[HSE06@PBE] α-CsCl (Pm-3m), (110) surface, 14.4 Å film: ionization potential = 6.43 eV [measured: CsCl (Pm-3m): ionisation energy = 7.71 eV (photoelectric threshold)]
[HSE06@PBE] GaAlO3 (R3c), (11-20) facet, 4.9 Å slab: ionization potential = 8.14 eV
[DFT (PBE)] Ga2AlSb3 (P3m1), (11-20) surface, 4.4 Å film: ionization potential = 4.92 eV
[r2SCAN meta-GGA] Ga2AlP2As (I-4m2), (100) facet, 3.9 Å slab: ionization potential = 5.71 eV
[revPBE] K2S3 (Cmc21), (100) facet, 14.3 Å slab: ionization potential = 4.53 eV
[r2SCAN+D3(BJ)] Bi2Te3 (R-3m), 2D sheet, 2 ML: ionization potential = 5.09 eV [measured: Bi2Te3 (R-3m): ionisation energy = 5.3 eV (photoemission threshold)]
[PW91] NaHFCl (R3m), (11-20) facet, 4.1 Å slab: ionization potential = 7.37 eV
[DFT-LDA] WMoS2Se2 (Cm), 2D sheet, 1-layer: ionization potential = 5.67 eV
[HSE06 hybrid DFT] TiS2 (I-42d), (110) facet, 7.6 Å slab (remark: doubtful: the cells may differ in a second way, such as a distortion that only some of them made, so their differences needn't come from the stated change): ionization potential = 7.11 eV
[WC] K2Se3 (Cmc21), (110) surface, 17.9 Å film: ionization potential = 4.27 eV
[DFT (PBE)] SrSnMoO6 (P312), (11-20) surface, 10.7 Å film: ionization potential = 6.89 eV
[WC] MgSiO3 (C2/m), (100) facet, 15.5 Å slab: ionization potential = 6.55 eV